Computed values

A surface Ir atom (bonded to 9 Ir, and to Cl of the adsorbate; 1.2 Å below the adsorbate-free surface's top heavy atom; one of 2 alike) beside intact adsorbed MoCl5 on Ir(111), with a quarter layer of O in fcc hollows (2×2) (coverage 0.98 per nm²) was studied in PBEsol ΔSCF on r²SCAN+rVV10 geometries (remark: its lab check passed, but had no case like this; may be in another magnetic state; at best metastable, as a reacted form is lower; a bond of the surface opens), where its Ir 4f7/2 binding energy (referenced to the Fermi level, calibrated to one measured line) equals 60.48 eV and its Ir 4f7/2 binding energy shift relative to the substrate peak equals -0.32 eV.